DFT results

amorphous InGaZnO$_{4}$ generated with a cooling rate of 3 K/ps, O atom (bonded to 1 In and 2 Ga; 3.15 Å from the defect) at an O vacancy holding one H (charge +1; as H on metal; the missing O was bonded to 3 In; nearest metals In at 1.9 Å, In at 2.2 Å, In at 2.3 Å, Ga at 2.9 Å and Ga at 3.5 Å) / HSE06 on r2SCAN geometries (remark: such values missed their lab check; a learned potential made the glass) / quadrupole coupling C_Q of ¹⁷O 2.71 MHz